Computed values

Task: estimate the DFT (LDA) result for EuSrO<sub>2</sub> (P4/mmm).
Answer: density of states N(E) averaged over approximately E<sub>F</sub> ± 0.2 eV 0.499 states/eV per atom, Fermi-surface average of v<sub>F</sub> 1.167 10⁵ m/s, spin polarisation of the electronic states near the Fermi level 81.94 % and maximum atom-resolved spin moment 6.714 Bohr magnetons

Task: estimate the DFT-PBE result for Ba3Al3SiGe2 (R32) (+4.5% biaxial strain in the (0001) plane) (remark: doubtful).
Answer: strain-induced change in total energy 35.75 meV/atom

Q: What does DFT-PBE give for YScAlN<sub>3</sub> (P3m1)?
A: The electron effective mass m* is 0.28 m_e.

Q: What does DFT-r2SCAN give for CoIrNiSi<sub>6</sub> (P3m1)?
A: The E<sub>form</sub> is -0.44 eV per atom.

Task: estimate the PBE+D3(BJ) result for W<sub>3</sub>MoS<sub>2</sub>Se<sub>6</sub> (P3m1) (under uniaxial strain of -3% in the [1-100] direction).
Answer: a 3.180 Å, cell parameter along the c axis 25.32 Å, ρ 8.722 g cm⁻³, mean distance to the closest neighbouring atom 2.471 Å, shortest W nearest-neighbour distance 2.396 Å and first-shell W bond distance (max.) 2.539 Å

Q: What does DFT-PBE give for In<sub>4</sub>GaSb<sub>5</sub> (R3m) (under 6 GPa) (remark: doubtful)?
A: The density of states N(E) averaged over approximately E<sub>F</sub> ± 0.2 eV is 0.022 states/eV per atom.

Task: estimate the DFT (LDA) result for GeSi<sub>5</sub>C<sub>6</sub> (P3m1).
Answer: ρ 3.774 g cm⁻³, mean distance to the closest neighbouring atom 1.885 Å, a 3.089 Å, cell parameter along the c axis 15.18 Å and average Ge-site bond length (4 nearest neighbors) 1.930 Å

Task: estimate the DFT-PBEsol result for VP<sub>2</sub>O<sub>7</sub> (P2<sub>1</sub>/c) (biaxially strained by -2.4% in the (001) plane).
Answer: first-shell O bond distance (max.) 1.604 Å and out-of-plane strain normal to (001) 0.795 %

Q: What does DFT (LDA) give for Ca<sub>2</sub>ZrTiO<sub>4</sub>S<sub>2</sub> (I4mm) (remark: without LO-TO splitting)?
A: The highest optical phonon frequency at Γ is 787 cm-1.

Q: What does MACE-MPA-0 (machine-learned potential) give for HgZn<sub>3</sub>S<sub>2</sub>Se<sub>2</sub> (P3m1)?
A: The lowest q = 0 optical phonon frequency ν<sub>opt</sub> (minus sign if imaginary) is 31.44 cm-1.

Task: estimate the DFT-PBE result for Ti<sub>2</sub>CSn MAX phase.
Answer: mean atomic volume 15.1 Å³ per atom

Q: What does HSE06@PBE give for cadmium zirconate (R3c) (under uniaxial strain of -1.5% in the [1-100] direction)?
A: The theoretical direct gap E<sub>g</sub>,dir is 4.187 eV.